| compound | symmetry | system | theory | remark | result |
|---|---|---|---|---|---|
| orthorhombic VTi₂HfO₈ | Cmmm | v_{O}⁰ (next to 1 Hf, 1 Ti and 1 V), 24-atom supercell | r2SCAN meta-GGA | - | total spin magnetic moment of the cell 4.001 μB; largest single-site spin moment (m_max) 1.633 μB |
| monoclinic NbTi₂Hf₃N₆ | Pm | V_{Hf}⁰ (site 1 of 3), 24-atom supercell, referenced to the pure elements | DFT (PBE) | - | defect formation energy 3.98 eV |
| Sn2GeSi | R3m | (11-20) surface, 6.3 Å film, hydrogen-capped | DFT-LDA | - | ionization energy 4.85 eV |
| rhombohedral BiSbTe₃ | R3m | 2D slab, N = 3 layers | PBE+D3(BJ) | doubtful | ionization energy 4.79 eV |
| NaPd3 | I4/mmm | (100) surface, 7.9 Å film | DFT (PBE) | - | vacuum work function 3.98 eV |
| (010) monoclinic Al₂In₂N₃P surface | Cm | 8.8 Å slab | DFT (PBEsol) | - | mean nearest-neighbor separation 1.979 Å; film thickness (nucleus to nucleus) 8.082 Å; shortest nearest-neighbor distance 1.791 Å |
| tetragonal FeMnCaAs₂ | I4̄m2 | - | SevenNet-l3i5 (machine-learned potential) | doubtful: it relaxed to a cell whose proportions differ from the given one's by over 8% | min. optical phonon freq. at Γ (imag. as negative) 110.7 cm^-1 |
| cubic Ru₃NiSi₈ | Pm3̄m | - | RPBE | - | heat of formation -0.28 eV atom⁻¹ |